When a Pd interstitial defect (Pd_i) in trigonal tellurium is calculated with r²SCAN+rVV10, the Bader charge on Pd for defect charge state q = +2 is -0.13 e and the Bader charge on Pd for defect charge state q = 0 is -0.19 e.